DFT results

[HSE06 hybrid DFT] silicon monoselenide (Pnma): calculated smallest direct gap = 1.19 eV
[r2SCAN meta-GGA] ScNiGa5 (P4/mmm): crystallographic density Dx = 6.73 g/cm^3, decomposition energy (negative if stable) = -5 meV atom⁻¹, crystal binding energy relative to isolated atoms = 3.73 eV atom⁻¹, Fermi-level density of states = 0.34 per eV per atom
[HSE06+D3] ZnSiSb2 (I-42d): formation energy per atom = 0.0 eV atom⁻¹
[r²SCAN+rVV10] Mg2TeS (I-42d): shear modulus = 16 GPa, tensile modulus = 44 GPa